1. zinc-blende GeSi, Ge-site W, ordered model, q = -2, n_def = 1×10²⁰ cm⁻³, without phonon-carrier scattering: HSE06 (partly with r2SCAN force constants) + T-matrix and Boltzmann transport (remark: the same calculation in r2SCAN missed its lab check on dopants that give free carriers; from a small supercell, whose images affect the defect strongly; the real, disordered material conducts heat much less well) κ_ph at T = 200 K 59.8 W/(m·K), κ_ph at T = 400 K 36.1 W/(m·K), κ_ph at T = 600 K 27.6 W/(m·K)
2. gaseous MnCp(CO)(OH2), name: aqua(carbonyl)(cyclopentadienyl)manganese: ωB97M-V//ωB97X-D3(BJ) (remark: a ground state's spin is unsure) E(cation, optimized) − E(cation, neutral geometry) -0.62 eV
3. hydroxylated monoclinic ZrO2(-111), with 4.5 bridging OH per nm², N atom (bonded to 3 C; one of 2 alike) of intact adsorbed 1,3-dimethylimidazol-2-ylidene, coverage 0.75 per nm²: r2SCAN+rVV10 (remark: a bond of the surface opens) shortest N-C bond distance 1.36 Å, longest N–C bond length 1.46 Å, vertical distance above the highest heavy atom of the adsorbate-free surface 2.1 Å
4. BN in F-43m, S on N's site next to Si on B's site, in its lowest form at each charge: HSE06 (remark: not checked against measurements) lowest eigenvalue of the elastic dipole tensor in charge state 0 (positive for lattice expansion) 30.5 eV, intermediate principal elastic dipole component, charge 0 (sign convention: positive = expansive) 47.7 eV, maximum eigenvalue of the elastic dipole tensor P_ij for q = 0 (positive = expansive) 64.4 eV
5. freestanding Hf0.5Zr0.5O2 membrane with (001) faces and 6 cation layers, derived from the monoclinic P21/c polymorph, Hf/Zr planar ordering, 2×1 surface supercell, bare, 1 Mg_Hf and 1 V_O per 53 Å² cell, dopants in the central layers: one-shot HSE06 on r2SCAN+rVV10 orbitals and geometries (remark: not checked against measurements; the k-mesh can miss a band edge) E_vac − E_VBM at the face with the higher vacuum level before doping 8.89 eV, ionization potential, face with the lower vacuum level before doping 8.11 eV, electron affinity at the face with the higher vacuum level before doping 3.57 eV, electron affinity at the face with the lower vacuum level before doping 2.79 eV, computed E_g (counting any surface states) 5.32 eV
6. AlN(10-10) with coadsorbed NH2 and H, one on each first-layer Al and N atom, respectively, C atom (bonded to 3 H and Al; C-Al 1.97 Å) of intact adsorbed AlMe3, θ = 1.08 nm⁻²: r2SCAN on r2SCAN+rVV10 geometries Q_Bader of C (ground state) -0.70 e, atoms-in-molecules (AIM) charge on C with the core vacancy present and its charge counted -1.35 e, increase in the adsorbate's Bader electron population with the core hole (an overestimate of the charge transfer) 0.08
7. chlorine adatom on Si-terminated MoSi2(112) (tetragonal) bearing 4.0 preadsorbed PF3 groups per square nanometre, simulation cell of 1.24 nm² in the surface plane: RPBE//rev-vdW-DF2 (remark: the same calculation in rev-vdW-DF2 missed its lab check on clean surfaces; the surface itself rearranges; the layer rearranges into a lower form than its reference; an adsorbed state may be short-lived; the layer has a lower arrangement that the search missed; the search may have missed a lower arrangement of the layer) binding energy to the surface (negative if bound) -3.54 eV
8. O interstitial near the amorphous HfO2/monolayer WSe2 interface, z = 6.8 Å into a-HfO2 (z = 0 at interface 2), nearest bonded atoms 3 Hf at q = 0 and 3 Hf at q = -2: HISS (remark: one site in one model; one charge is only metastable; the defect moves or rebonds away from this site; its depth differs with its charge; the same calculation in HSE06 missed its lab check) defect level (0/-2) above the valence band edge of monolayer WSe2 -0.81 eV
9. transition state for the gas-phase protolysis reaction Ti(CH3)Cl3 + N2H4 → Ti(NH2NH)(CH3)Cl2 + HCl, on the S = 0 spin surface: ωB97X-D3(BJ) breaking Ti–Cl bond length 3.98 Å, MBO of the breaking Ti–Cl bond 0.03, breaking H–N bond length 1.24 Å, MBO of the breaking H–N bond 0.47, length of the forming Ti–N bond 1.99 Å, Mayer bond index for the forming Ti-N bond 1.21
10. rock-salt MgO, H at an interstitial site adjacent to Mg-site Al, charge +1, spin 1/2, about Cs symmetry, nucleus: O with 1 H at 1.91 Å and 6 Mg at 2.06 to 2.18 Å, 1.91 Å from the atom with the most spin, mean of 2 alike: r2SCAN on HSE06 geometries (remark: this charge is never the stable one) ¹⁷O nuclear quadrupole coupling e²Qq/h -0.70 MHz, Voronoi atomic spin population ρ 0.129 electrons
11. a-In-Ga-O (In:Ga = 1:2) containing an H_i defect, sample #4, 180 atoms: HISS + transition-state theory with r2SCAN prefactors (remark: a learned potential made the glass; the activation energy is too high, to judge by measurements) log10 diffusion coefficient (cm²/s) of the defect with charge +1 at T = 300 °C -15.5, log10 diffusion coefficient (cm²/s) of the defect with charge +1 at T = 400 °C -13.4
12. amorphous GaZnO_x (Ga/Zn = 2/1), O atom (bonded to 2 Ga and 2 Zn; 2.86 Å from the defect) at interstitial H (charge -1; as H on metal; nearest metals Ga at 1.5 Å, Zn at 2.4 Å, Ga at 2.5 Å, Ga at 2.9 Å and Ga at 3.3 Å): r2SCAN (remark: such values missed their lab check; a learned potential made the glass; usually not the lowest form at this charge) C_Q(¹⁷O) 2.16 MHz, quadrupole asymmetry parameter η 0.39